a free-standing (-111) film of 6 cation layers cut from monoclinic (P21/c) HfO2, bare, doped with 1 Zr for Hf per 44 Å² cell, dopants in the second cation layer | LDA on r²SCAN+rVV10 geometries (remark: not checked against measurements) | solution energy (taking up monoclinic ZrO2 and giving off monoclinic HfO2) -0.009 eV per Zr | Δ(E_vac,near − E_vac,far) on doping (faces near to and far from the dopants) -0.02 eV